Computed values

[harmonic transition-state theory on rev-vdW-DF2] the reaction CH2NH* → CH2N* + H* on Pt(111) (remark: this method missed its lab check on barriers): log10 k_fwd (s⁻¹) at 200 °C = 1.6, log10 k_fwd (s⁻¹) at 300 °C = 3.7, log10 k_fwd (s⁻¹) at 400 °C = 5.2, log10 of the reverse reaction rate per site in s⁻¹ at unit coverages and 300 °C = 3.1, reactive sticking coefficient at 300 °C (log10) = -1.4